Calculated properties

Tl4SiS4 (space group Cc) | r2SCAN+rVV10 | u_rms(Tl) along a at 298 K 0.192 Å | rms displacement of Tl along the b axis at 298 K 0.180 Å | square root of the c-axis mean-square displacement (MSD) of Tl at 298 K 0.200 Å | u_rms(Si) along a at 298 K 0.140 Å | rms displacement of Si along the b axis at 298 K 0.145 Å | square root of the c-axis mean-square displacement (MSD) of Si at 298 K 0.131 Å
manganese scandium iridium oxide MnScIrO6 (space group P-31c) | r2SCAN+U | square root of the c-axis mean-square displacement (MSD) of Mn at 298 K 0.059 Å | u_rms,⊥c(Mn, 298 K) 0.059 Å | square root of the c-axis mean-square displacement (MSD) of Sc at 298 K 0.089 Å | u_rms,⊥c(Sc, 298 K) 0.065 Å | square root of the c-axis mean-square displacement (MSD) of Ir at 298 K 0.054 Å | u_rms,⊥c(Ir, 298 K) 0.051 Å
CeY4N5 (space group I4/m) | r2SCAN | square root of the c-axis mean-square displacement (MSD) of Ce at 298 K 0.057 Å | u_rms,⊥c(Ce, 298 K) 0.057 Å | square root of the c-axis mean-square displacement (MSD) of Y at 298 K 0.060 Å | u_rms,⊥c(Y, 298 K) 0.060 Å | square root of the c-axis mean-square displacement (MSD) of N at 298 K 0.073 Å | u_rms,⊥c(N, 298 K) 0.073 Å
calcium copper oxide CaCu2O4 (space group I4_1/a) | r2SCAN | square root of the c-axis mean-square displacement (MSD) of Ca at 298 K 0.073 Å | u_rms,⊥c(Ca, 298 K) 0.079 Å | square root of the c-axis mean-square displacement (MSD) of Cu at 298 K 0.056 Å | u_rms,⊥c(Cu, 298 K) 0.069 Å | square root of the c-axis mean-square displacement (MSD) of O at 298 K 0.068 Å | u_rms,⊥c(O, 298 K) 0.084 Å
Ba3SiO (space group Pnma) | r2SCAN+rVV10 | u_rms(Ba) along a at 298 K 0.130 Å | rms displacement of Ba along the b axis at 298 K 0.124 Å | square root of the c-axis mean-square displacement (MSD) of Ba at 298 K 0.125 Å | u_rms(Si) along a at 298 K 0.131 Å | rms displacement of Si along the b axis at 298 K 0.126 Å | square root of the c-axis mean-square displacement (MSD) of Si at 298 K 0.125 Å
MgFe2O4 (space group Cmcm) | r2SCAN+U | u_rms(Mg) along a at 298 K 0.075 Å | rms displacement of Mg along the b axis at 298 K 0.077 Å | square root of the c-axis mean-square displacement (MSD) of Mg at 298 K 0.145 Å | u_rms(Fe) along a at 298 K 0.066 Å | rms displacement of Fe along the b axis at 298 K 0.065 Å | square root of the c-axis mean-square displacement (MSD) of Fe at 298 K 0.066 Å
Rb2Gd4Cu4S9 (space group C2/m) | r2SCAN | u_rms(Cu) along a at 298 K 0.126 Å | rms displacement of Cu along the b axis at 298 K 0.112 Å | square root of the c-axis mean-square displacement (MSD) of Cu at 298 K 0.139 Å | u_rms(S) along a at 298 K 0.091 Å | rms displacement of S along the b axis at 298 K 0.086 Å | square root of the c-axis mean-square displacement (MSD) of S at 298 K 0.097 Å
SrSiN2 (space group P2_1/c) | r2SCAN | u_rms(N) along a at 298 K 0.095 Å | rms displacement of N along the b axis at 298 K 0.091 Å | square root of the c-axis mean-square displacement (MSD) of N at 298 K 0.088 Å
silver chromium tin sulfide AgCrSnS4 (space group Imma) | r2SCAN | u_rms(Ag) along a at 298 K 0.131 Å | rms displacement of Ag along the b axis at 298 K 0.109 Å | square root of the c-axis mean-square displacement (MSD) of Ag at 298 K 0.119 Å | u_rms(Cr) along a at 298 K 0.080 Å | rms displacement of Cr along the b axis at 298 K 0.082 Å | square root of the c-axis mean-square displacement (MSD) of Cr at 298 K 0.081 Å
calcium iridium oxide Ca3IrO6 (space group R-3) | r2SCAN | square root of the c-axis mean-square displacement (MSD) of Ca at 298 K 0.084 Å | u_rms,⊥c(Ca, 298 K) 0.076 Å | square root of the c-axis mean-square displacement (MSD) of Ir at 298 K 0.063 Å | u_rms,⊥c(Ir, 298 K) 0.058 Å | square root of the c-axis mean-square displacement (MSD) of O at 298 K 0.088 Å | u_rms,⊥c(O, 298 K) 0.082 Å
thallium actinium plutonium oxide Tl2AcPu3O12 (space group R-3m) | r2SCAN | square root of the c-axis mean-square displacement (MSD) of O at 298 K 0.119 Å | u_rms,⊥c(O, 298 K) 0.123 Å
MgB12C2 (space group Imma) | r2SCAN | u_rms(Mg) along a at 298 K 0.103 Å | rms displacement of Mg along the b axis at 298 K 0.083 Å | square root of the c-axis mean-square displacement (MSD) of Mg at 298 K 0.073 Å | u_rms(B) along a at 298 K 0.054 Å | rms displacement of B along the b axis at 298 K 0.054 Å | square root of the c-axis mean-square displacement (MSD) of B at 298 K 0.054 Å
BiFeSbO6 (space group P-3) | r2SCAN+U | square root of the c-axis mean-square displacement (MSD) of Bi at 298 K 0.064 Å | u_rms,⊥c(Bi, 298 K) 0.068 Å | square root of the c-axis mean-square displacement (MSD) of Fe at 298 K 0.081 Å | u_rms,⊥c(Fe, 298 K) 0.061 Å | square root of the c-axis mean-square displacement (MSD) of Sb at 298 K 0.064 Å | u_rms,⊥c(Sb, 298 K) 0.053 Å
YRhGa (space group Pnma) | r2SCAN | u_rms(Ga) along a at 298 K 0.107 Å | rms displacement of Ga along the b axis at 298 K 0.094 Å | square root of the c-axis mean-square displacement (MSD) of Ga at 298 K 0.085 Å
lanthanum magnesium zinc phosphide LaMg2ZnP3 (space group P6_3/mmc) | r2SCAN | square root of the c-axis mean-square displacement (MSD) of P at 298 K 0.088 Å | u_rms,⊥c(P, 298 K) 0.086 Å
Ba3Mn2V4O14F2 (space group C2/m) | r2SCAN+U | u_rms(V) along a at 298 K 0.086 Å | rms displacement of V along the b axis at 298 K 0.083 Å | square root of the c-axis mean-square displacement (MSD) of V at 298 K 0.084 Å | u_rms(O) along a at 298 K 0.111 Å | rms displacement of O along the b axis at 298 K 0.115 Å | square root of the c-axis mean-square displacement (MSD) of O at 298 K 0.106 Å
Sc4As3Te (space group Cmmm) | r2SCAN | u_rms(Te) along a at 298 K 0.075 Å | rms displacement of Te along the b axis at 298 K 0.075 Å | square root of the c-axis mean-square displacement (MSD) of Te at 298 K 0.078 Å
SrFeF5 (space group C2/c) | r2SCAN+U | u_rms(F) along a at 298 K 0.162 Å | rms displacement of F along the b axis at 298 K 0.162 Å | square root of the c-axis mean-square displacement (MSD) of F at 298 K 0.155 Å
Ca3Al2O6 (space group I4/mmm) | r2SCAN | square root of the c-axis mean-square displacement (MSD) of Ca at 298 K 0.070 Å | u_rms,⊥c(Ca, 298 K) 0.079 Å | square root of the c-axis mean-square displacement (MSD) of Al at 298 K 0.060 Å | u_rms,⊥c(Al, 298 K) 0.060 Å | square root of the c-axis mean-square displacement (MSD) of O at 298 K 0.090 Å | u_rms,⊥c(O, 298 K) 0.082 Å
IrPTe (space group Pbca) | r2SCAN | u_rms(Ir) along a at 298 K 0.050 Å | rms displacement of Ir along the b axis at 298 K 0.051 Å | square root of the c-axis mean-square displacement (MSD) of Ir at 298 K 0.053 Å | u_rms(P) along a at 298 K 0.058 Å | rms displacement of P along the b axis at 298 K 0.059 Å | square root of the c-axis mean-square displacement (MSD) of P at 298 K 0.061 Å
delafossite SmCuO2 | r2SCAN | square root of the c-axis mean-square displacement (MSD) of Sm at 298 K 0.137 Å | u_rms,⊥c(Sm, 298 K) 0.070 Å | square root of the c-axis mean-square displacement (MSD) of Cu at 298 K 0.083 Å | u_rms,⊥c(Cu, 298 K) 0.132 Å | square root of the c-axis mean-square displacement (MSD) of O at 298 K 0.087 Å | u_rms,⊥c(O, 298 K) 0.098 Å
Sr3Ga3Ge2TaO14 (space group P321) | r2SCAN | square root of the c-axis mean-square displacement (MSD) of Sr at 298 K 0.085 Å | u_rms,⊥c(Sr, 298 K) 0.089 Å | square root of the c-axis mean-square displacement (MSD) of Ga at 298 K 0.071 Å | u_rms,⊥c(Ga, 298 K) 0.077 Å | square root of the c-axis mean-square displacement (MSD) of Ge at 298 K 0.072 Å | u_rms,⊥c(Ge, 298 K) 0.075 Å
strontium calcium chromium oxide SrCaCr2O8 (space group I-4m2) | r2SCAN | square root of the c-axis mean-square displacement (MSD) of O at 298 K 0.106 Å | u_rms,⊥c(O, 298 K) 0.138 Å
Sr(OH)2·H2O (space group Pmc2_1) | r2SCAN+rVV10 | u_rms(H) along a at 298 K 0.183 Å | rms displacement of H along the b axis at 298 K 0.166 Å | square root of the c-axis mean-square displacement (MSD) of H at 298 K 0.177 Å
Li4Zn(NH2)6 (space group C222_1) | r2SCAN | u_rms(Li) along a at 298 K 0.141 Å | rms displacement of Li along the b axis at 298 K 0.127 Å | square root of the c-axis mean-square displacement (MSD) of Li at 298 K 0.141 Å | u_rms(Zn) along a at 298 K 0.136 Å | rms displacement of Zn along the b axis at 298 K 0.100 Å | square root of the c-axis mean-square displacement (MSD) of Zn at 298 K 0.139 Å
BiSbTe (space group Pnma) | r2SCAN+rVV10 | u_rms(Bi) along a at 298 K 0.124 Å | rms displacement of Bi along the b axis at 298 K 0.121 Å | square root of the c-axis mean-square displacement (MSD) of Bi at 298 K 0.135 Å | u_rms(Sb) along a at 298 K 0.131 Å | rms displacement of Sb along the b axis at 298 K 0.112 Å | square root of the c-axis mean-square displacement (MSD) of Sb at 298 K 0.127 Å
LiMgAl3H12 (space group P21/c) | r2SCAN | u_rms(Al) along a at 298 K 0.145 Å | rms displacement of Al along the b axis at 298 K 0.146 Å | square root of the c-axis mean-square displacement (MSD) of Al at 298 K 0.151 Å | u_rms(H) along a at 298 K 0.224 Å | rms displacement of H along the b axis at 298 K 0.231 Å | square root of the c-axis mean-square displacement (MSD) of H at 298 K 0.225 Å
cesium hexafluoroiridate(IV) (space group P-3m1) | r2SCAN | square root of the c-axis mean-square displacement (MSD) of Cs at 298 K 0.154 Å | u_rms,⊥c(Cs, 298 K) 0.137 Å | square root of the c-axis mean-square displacement (MSD) of Ir at 298 K 0.126 Å | u_rms,⊥c(Ir, 298 K) 0.113 Å | square root of the c-axis mean-square displacement (MSD) of F at 298 K 0.168 Å | u_rms,⊥c(F, 298 K) 0.155 Å
CrPSe4 (space group C2/m) | r2SCAN+rVV10 | u_rms(Se) along a at 298 K 0.103 Å | rms displacement of Se along the b axis at 298 K 0.110 Å | square root of the c-axis mean-square displacement (MSD) of Se at 298 K 0.119 Å
Sr3Si2B6O16 (space group P-1) | r2SCAN | u_rms(B) along a at 298 K 0.071 Å | rms displacement of B along the b axis at 298 K 0.072 Å | square root of the c-axis mean-square displacement (MSD) of B at 298 K 0.069 Å | u_rms(O) along a at 298 K 0.080 Å | rms displacement of O along the b axis at 298 K 0.086 Å | square root of the c-axis mean-square displacement (MSD) of O at 298 K 0.082 Å
barium thorium bromide BaThBr6 (space group Pmma) | r2SCAN+rVV10 | u_rms(Ba) along a at 298 K 0.107 Å | rms displacement of Ba along the b axis at 298 K 0.109 Å | square root of the c-axis mean-square displacement (MSD) of Ba at 298 K 0.161 Å | u_rms(Th) along a at 298 K 0.101 Å | rms displacement of Th along the b axis at 298 K 0.094 Å | square root of the c-axis mean-square displacement (MSD) of Th at 298 K 0.119 Å
ErSF (space group P4/nmm) | r2SCAN | square root of the c-axis mean-square displacement (MSD) of Er at 298 K 0.073 Å | u_rms,⊥c(Er, 298 K) 0.066 Å | square root of the c-axis mean-square displacement (MSD) of S at 298 K 0.073 Å | u_rms,⊥c(S, 298 K) 0.070 Å | square root of the c-axis mean-square displacement (MSD) of F at 298 K 0.082 Å | u_rms,⊥c(F, 298 K) 0.088 Å